Simulation summary

With r²SCAN+rVV10, we obtain for an I atom (bonded to Zn of the surface; accepting an H bond from O) of reacted SiH2I2 (split into SiH2 (on O), I (on Zn) and I (on In)) on amorphous InGaZnO4 with 6.9 OH per nm² (coverage 0.86 per nm²) (remark: one small patch, and a learned potential made the glass; the surface is metastable, as it has a lower form; other products may be lower) a bond length between adsorbate I and surface Zn of 2.52 angstrom, a H···acceptor distance of the hydrogen bond accepted from O of 2.62 angstrom and a z − z(top heavy atom of the adsorbate-free surface) of 1.4 angstrom.